Simulation summary

amorphous indium-gallium oxide (3:1 In:Ga), mean spectrum of 8 random O atoms, defect-free, melt-quenched sample 6, broadened by 1 eV, energy scale aligned to the experimental peak of ZnO
functional: LAK with a full core hole on r2SCAN geometries
remark: such values missed their lab check; a learned potential made the glass
photon energy at which the O K-edge absorption cross section first reaches 0.25 Mb: 531.68 eV
spectral centroid E$_{c}$ of the oxygen K-edge absorption in the range 528 to 548 eV: 538.47 eV
oxygen K-edge absorption peak energy (1st of 2 peaks): 533.9 eV
absorption peak position E$_{peak}$ at the O K edge (peak 2 of 2): 537.4 eV

MgO (space group Fm-3m), B on Mg's site next to Sc on Mg's site, charge 0, C1 symmetry, local vibrational mode: the 2nd highest of 2, an asymmetric O-B-O stretch
functional: r²SCAN
remark: its lab check passed, but had no case like this
Δω$_{harm}$ (¹¹B→¹⁰B at defect B): 19.5 cm^-1

monoclinic HfO$_{2}$, $\mathrm{H_{i}}$-$\mathrm{S_{O}}$, charge +3, on the O site with 3 Hf at 2.04 to 2.14 Å, atom: O with 1 H at 0.98 Å, 3 Hf at 2.23 to 2.29 Å, 1 O at 2.55 Å and 1 S at 2.61 Å, 1.0 Å from the defect
functional: PBEsol ΔSCF on r2SCAN geometries
remark: such values missed their lab check
O 1s core-level shift relative to the same site in the perfect crystal: 2.35 eV
O 1s core-level shift with respect to the site-averaged pristine bulk value: 2.11 eV

atomic H adsorbed on Ru(0001) precovered with 1.9 hfac per nm², 1.59 nm² cell, hfac: hexafluoroacetylacetonate
functional: RPBE//rev-vdW-DF2
remark: the same calculation in rev-vdW-DF2 missed its lab check on clean surfaces; the clean surface's cell may differ in width
adsorption energy penalty vs. the clean surface (positive = weaker binding): -0.11 eV

bare, unpassivated (110) InP, N atom (bonded to 2 C and Si, and to In of the surface) of intact adsorbed SiMe3(NMe2), θ = 0.68 nm⁻²
functional: r2SCAN ΔSCF on r2SCAN+rVV10 geometries
remark: not checked against measurements
N 1s core-level shift (CLS) from the N site with 2 C and one Si as nearest neighbors in an isolated DMATMS molecule: 0.44 eV
initial-state contribution to ΔE$_{B}$(N 1s), referenced to the N site with one Si and 2 C neighbors in (CH3)3SiN(CH3)2(g): 2.42 eV
N 1s binding energy shift due to final-state screening (reference: nitrogen attached to 2 C and one Si in an isolated SiMe3(NMe2) molecule): -1.98 eV

(110) surface of molybdenum with a 2×1 superstructure of oxygen in threefold hollows at half-monolayer coverage, C atom (in C2H6N; bonded to 3 H and N; C-N 1.46 Å) of reacted Ta(NMe2)5 (split into C8H24N4Ta (on Mo and O) and C2H6N (on Mo)), θ = 0.89 nm⁻²
functional: RPBE ΔSCF on r2SCAN+rVV10 geometries
remark: not checked against measurements; other products may be lower
C 1s XPS chemical shift vs. C bonded to 3 H and N in gas-phase Ta[N(CH3)2]5 (adsorbate-free surface work function added): -0.42 eV

SiO2 on Si0.75Ge0.25(001) strained to Si, Si dangling bond (backed by two Si and one Ge, a model of the Pb1 centre) near the interface, 1.0 Å into the Si0.75Ge0.25 from interface 1, total charge 0, reaction: Si-F + H2O → Si-OH + HF
functional: HSE06
remark: one path at one site in one model; not checked against measurements
IS energy vs. isolated neutral passivated site + H$_{2}$O(g): 0.05 eV
ΔE of the final state (reference: passivated site alone at q = 0 and free H$_{2}$O): 0.40 eV

amorphous In2O3, In atom (bonded to 6 O; to 5 O without the defect; 3.45 Å from the defect) at an O vacancy (charge +2; the missing O was bonded to 3 In; nearest metals In at 2.2 Å, In at 2.3 Å, In at 2.4 Å, In at 3.1 Å and In at 3.2 Å)
functional: r²SCAN
remark: not checked against measurements; a learned potential made the glass; without the cell's charged background, about 0.2 eV higher per unit of positive charge; with the core hole its sign may differ
initial-state In 1s core-level binding energy shift relative to the In average in the defect-free film: -0.27 eV
initial-state In 1s core-level shift (CLS) from the same atom's binding energy in the pristine structure: -0.02 eV